Calculated properties

crystal	space group	method	remark	E_f [eV per atom]	measured
Ru₃Mo₂W	P6̄m2, no. 187	GAM	doubtful: it includes the strain energy of another functional's geometry	0.12	-
SrLiBO₃	P2₁/c, no. 14	r²SCAN	-	-2.86	-
Zn12In	I4/mmm	HSE06	-	0.06	-
Cu₆Ag₆RuCo₃	Pm, no. 6	PBEsol	-	0.27	-
Cu3AgSb4	Cm	r²SCAN	doubtful: it includes the strain energy of another functional's geometry	0.19	-
Pb2SnSTe2	P-3m1	LDA	doubtful: it includes the strain energy of another functional's geometry	-0.40	-
GeSe	R3̄m, no. 166	rVV10	-	-0.24	GeSe (Pnma): formation enthalpy -50.3 kJ/mol (298.15 K)
Pt₂Rh₃Ru₂	C2/m, no. 12	BEEF-vdW	-	0.01	-